DFT results

Q: What does r2SCAN give for the potassium tin telluride K2SnTe5 (#140)?
A: The net magnetic moment μ is 0.00 μ_B/atom.

Task: estimate the r2SCAN result for the (100) surface plane of zircon-type GdO4V.
Answer: ionisation energy 7.52 eV